Simulation summary

Task: estimate the r2SCAN meta-GGA result for PtCa2Si3 (space group No. 69).
Answer: volume 21 Å³ per atom

Q: What does HSEsol give for Al16PdPb7Se16S16 (space group No. 3)?
A: The volume is 24 Å³ per atom.